- Hf6MnZn5 [Immm], (001) surface, 20.5 Å film: HISS E_vac − E_F 4.54 eV
- Y6Ge3Se2Te [No. 12], V(Se) (q = 0) defect, relative to the pure elements, supercell of 36 atoms: r2SCAN meta-GGA defect formation enthalpy ΔH_f 4.97 eV
- Y6Ru5Ag, (001)-oriented slab, approximately 7 Å thick, {110} in cubic notation, with iron replacing the outermost ruthenium: DFT-LDA magnetic moment 0.60 μB/atom
- Ni2Ge [No. 194], Ga(Ni) defect (11-fold site), 1-in-24 replacement: HSE06 hybrid DFT substitution energy 1.22 eV
- Ba3Ga2Si4 [C2/m], (001) surface, 8.8 Å film: HSE06 hybrid DFT D(E) averaged from about 0.2 eV below to about 0.2 eV above E_F 0.197 states/eV per atom
- SrRuTeO6 [P312], neutral O vacancy, 27-atom cell: r²SCAN+D3(BJ) total spin moment m_s of the cell 6 Bohr magnetons, maximum local spin moment 1.258 Bohr magnetons
- CoCrS2Br2 [P21/m], sheet, 2 layers: r²SCAN+rVV10 maximum local spin moment 3.022 Bohr magnetons
- Ga15SeN16 [No. 160]: DFT (PBEsol) maximum local spin moment 0.332 Bohr magnetons